Task: estimate the ωB97M-V/SMD//B3LYP-D4 result for the reaction Si(SiH3)F2-SiH3 + HF2⁻ (Si-Si cleavage, aqueous, Si cluster model) (6 further explicit waters, etchant at 1 mol/L, associative path) (remark: this method missed its lab check; no saddle was found, so a constrained structure stands in for it).
Answer: Gibbs energy of the third transition state relative to the separated reactants (Si-Si breaks, 25 °C) 41.1 kJ/mol